DFT results

formula  symmetry  method  result
tetragonal Li2PtAu5  I4/mmm  DFT (r2SCAN)  maximum ρλ over the transport axes 14.5 ×10⁻¹⁶ Ω m²
tetragonal FeTiMoO6  P42nm  r2SCAN+U  n(Fe 3d) per atom summed over filled states 6.1; band center ε_3d − E_VBM of occupied Fe states -3.74 eV; n(Ti 3d) per atom summed over filled states 1.9; band center ε_3d − E_VBM of occupied Ti states -4.65 eV; n(Mo 4d) per atom summed over filled states 3.3; band center ε_4d − E_VBM of occupied Mo states -5.71 eV